Simulation summary

| crystal | symmetry | theory | remark | E_f [eV atom⁻¹] |
|---|---|---|---|---|
| tetragonal Al5ZrTi2 | I4/mmm | GGA-PBEsol | - | -0.48 |
| orthorhombic Mo2SiC | Imm2 | r²SCAN | - | 0.07 |
| monoclinic Zn2BeHgS2Se2 | P2 | GGA-PBEsol | - | -0.62 |
| HfZr2Ta3Mn6 | Cmmm | optB86b-vdW | doubtful: it includes the strain energy of another functional's geometry | -0.22 |
| cubic Ir7Ti | Fm-3m | SevenNet-l3i5 (machine-learned potential) | - | -0.39 |
| tetragonal RuCaBa2O6 | I4/m | SevenNet-l3i5 (machine-learned potential) | not the ground state | -2.16 |
| monoclinic Sr6S5Se | C2/m | MACE-MPA-0 (machine-learned potential) | - | -2.14 |
| tetragonal Rh2ScCa | P4/mmm | PET-OMat-S (machine-learned potential) | - | -0.66 |
| orthorhombic ZnSiN2 | Pna21 | PET-MAD-S 1.6 (machine-learned potential) | - | -1.00 |
| Ta4Cr3 | I4/mmm | MACE-MPA-0 (machine-learned potential) | - | -0.03 |
| cubic In2Ti6ON | Fm-3m | HSE | doubtful: it includes the strain energy of another functional's geometry | -1.05 |
| tetragonal ZnSc2 | I4/mmm | GGA-PBEsol | - | -0.22 |
| tetragonal Sc4GaN5 | I-4 | LDA | doubtful: it includes the strain energy of another functional's geometry | -1.64 |
| orthorhombic MgRb2I3Cl | Immm | GGA-PBEsol | - | -1.61 |
| hexagonal CdSnSe2 | P63mc | rVV10 | - | -0.43 |
| trigonal TlGeSbBr6 | P312 | vdW-DF2 | doubtful: it relaxed to a cell whose proportions differ from the given one's by over 8% | -1.10 |
| monoclinic CuMgAgSe2 | P2/c | r2SCAN+SOC | - | -0.57 |
| tetragonal Ga3AlCa | I-4m2 | r2SCAN+SOC | - | -0.41 |
| monoclinic BiCu3Se4 | C2/m | HSE | - | -0.16 |
| HfWN | P31m | r2SCAN+rVV10 | - | -0.88 |
| tetragonal Sn2Ni5Au | I4/mmm | GGA-PBEsol | - | -0.15 |
| hexagonal InCuLa | P63/mmc | SCAN+rVV10 | doubtful: it relaxed to a cell whose proportions differ from the given one's by over 8% | -0.45 |
| cubic Ti2TaZr | Fm-3m | GGA-PBEsol | - | 0.11 |
| tetragonal Hg2Mg2Ca | I4/mmm | r²SCAN | - | -0.36 |
| tetragonal Ga2Ru2La | I4/mmm | r²SCAN | - | -0.48 |
| tetragonal NbInO4 | I41md | r2SCAN+rVV10 | - | -2.49 |
| orthorhombic ZnRuMg | Imma | PET-OMat-S (machine-learned potential) | - | -0.11 |
| triclinic HfTeSe2S2 | P-1 | rVV10 | - | -0.73 |
| orthorhombic MnTi3 | Immm | AM05 | doubtful: it includes the strain energy of another functional's geometry | -0.16 |
| rhombohedral Sn7STe6 | R-3m | r²SCAN | - | -0.27 |
| orthorhombic BiIn2PO8 | Immm | RPA@r2SCAN | - | -1.46 |
| orthorhombic BiAuLiCs | Ama2 | GGA-PBEsol | - | -0.36 |